Calculated properties

MgIn2SnO6 (Ibca), temperature: 300, bands: hse06, carriers: electrons, doping: 19 by AMSET (r²SCAN's bands fitted to HSE06's, with spin-orbit coupling) -> electron mobility at room temperature (AMSET) 273 cm2/V·s, μ<sub>e</sub> (AMSET, 300 K, second-best axis) 274 cm2/V·s, POP share of the total electron scattering rate at room temperature (pure crystal) 98 %, polar optical phonon scattering rate of electrons in the pure crystal at room temperature 23.4 per ps, AMSET carrier mobility at an n-type doping level of 10¹⁹ cm⁻³ and T = 300 K 160 cm2/V·s, σ (AMSET, n<sub>e</sub> = 10¹⁹ cm⁻³, T = 300 K) 256 S/cm
NbZrC (P4/nmm, #129) by DFT (PBEsol) -> B<sub>0</sub> 203 GPa
SnZrTe<sub>3</sub> (Fddd, #70), temperature: 600, bands: hse06, carriers: holes, doping: 19 by derived from AMSET without the carriers' screening of phonons (r²SCAN's bands fitted to HSE06's, with spin-orbit coupling), and from the phonons' Boltzmann equation (r²SCAN) -> peak p-type ZT at 600 K with the lattice thermal conductivity scaled from 300 K 1.06
patronite VS4 (C2/c), (001) surface by r2SCAN meta-GGA -> surface energy 0.0 J/m^2